DFT results

Compound & Space group & Method & Spectral extent of optical hyperbolicity [eV] & ⟨ε$_{2}$^inter⟩ (800–2500 nm) \\
\hline
La3ScSe4 & Cmmm & r²SCAN+rVV10 & 0.00 & 5.3 \\